We ran DFT (PBEsol) on the (11-20) surface of BaSrZnAl (space group R3m) (4.5 Å film) and found that its mean density of states in a window of roughly ±0.2 eV centred on E<sub>F</sub> is 1.102 states/eV per atom. We ran DFT (PBEsol) on a neutral In monovacancy (V<sub>In</sub>) (site 1 of 3) in Ca<sub>2</sub>CoIn<sub>8</sub> (space group P4/mmm, #123) (33-atom supercell, referenced to the pure elements) (remark: doubtful) and found that its formation energy is 0.92 eV. When Pt4Ag (space group C2/m) is calculated with EAM (force field), the volume per atom is 15.2 Å³ per atom. We ran DFT-LDA on a neutral Pd monovacancy (V<sub>Pd</sub>) in CaPdIn<sub>4</sub> (space group P2<sub>1</sub>/m, #11) (24-atom supercell) and found that its mean density of states in a window of roughly ±0.4 eV centred on E<sub>F</sub> is 0.407 states/eV per atom. We ran DFT (PBEsol) on In-site Si (Si<sub>In</sub>) (site 4 of 4) in ScIn<sub>4</sub>N<sub>5</sub> (space group Cm, #8) (1-in-12 replacement) and found that its substitutional energy is -2.36 eV. When Ba<sub>5</sub>Ga (space group P4/mmm, #123) is calculated with rVV10, the volume per atom is 50.8 Å³ per atom. When As-site Se (Se<sub>As</sub>) (site 2 of 4) in BaIn<sub>2</sub>As<sub>2</sub> (space group P2/m, #10) (1-in-16 replacement) is calculated with mBEEF (remark: doubtful: it includes the strain energy of another functional's geometry), the substitutional energy is -0.13 eV. We ran r2SCAN+D3(BJ)-ATM+SOC on the (110) surface plane of SrLa<sub>2</sub>Ag (space group P4mm, #99) (5.3 Å thick film) and found that its E<sub>vac</sub> − E<sub>F</sub> is 2.55 eV. When Fr<sub>2</sub>SnI<sub>4</sub> (space group I4/mmm, #139) is calculated with DFT (PBEsol) (remark: without LO-TO splitting), the ω<sub>max</sub>(Γ) is 92 cm^-1. When RaPtBr<sub>6</sub> (space group R-3m, #166) is calculated with PET-MAD-S 1.6 (machine-learned potential), the second-order elastic constant C<sub>44</sub> is 15.50 GPa, the maximum zone-centre phonon frequency ω<sub>max</sub> of the modelled cell is 201.6 cm^-1, the isotropic Poisson ratio (VRH) is 0.286, the longitudinal wave velocity of the polycrystalline aggregate is 2.476 km s⁻¹, the transverse sound velocity v<sub>t</sub> of the polycrystalline aggregate is 1.357 km s⁻¹ and the Debye temperature derived from elastic moduli is 141.1 K. When In-site Cd (Cd<sub>In</sub>) (site 3 of 3) in Ba<sub>2</sub>Mg<sub>3</sub>In<sub>4</sub>Al (space group P-4m2, #115) (1-in-16 replacement) is calculated with HSE06 hybrid DFT, the mean density of states in a window of roughly ±0.4 eV centred on E<sub>F</sub> is 0.380 states/eV per atom. When TiZr8 (space group P6/mmm) is calculated with AM05, the volume per atom is 21.7 Å³ per atom. We ran DFT (PBEsol) on the (11-20) surface plane of Ta<sub>2</sub>V<sub>2</sub>CN<sub>3</sub> (space group P3m1, #156) (4.7 Å thick film) and found that its E<sub>vac</sub> − E<sub>F</sub> is 3.97 eV. When TaW<sub>3</sub>S<sub>3</sub>Se<sub>5</sub> (space group P1, #1) is calculated with r2SCAN+rVV10, the mean density of states in a window of roughly ±0.4 eV centred on E<sub>F</sub> is 0.283 states/eV per atom. We ran DFT (PBEsol) on Ga2GeSe (space group I-42d) and found that its hole eff. mass (directional harmonic avg.) is 0.065 mₑ, its arithmetic mean of the Voigt and Reuss shear moduli is 32.14 GPa, its Young's modulus (Voigt–Reuss–Hill average) is 81.24 GPa, its second-order elastic constant C<sub>11</sub> is 85.36 GPa and its second-order elastic constant C<sub>12</sub> is 44.91 GPa. When Nb-site Ag (Ag<sub>Nb</sub>) in M-GdNbO<sub>4</sub> (1-in-4 replacement) is calculated with DFT (PBEsol), the net spin magnetic moment per cell is 28 Bohr magnetons and the maximum local spin moment is 6.850 Bohr magnetons.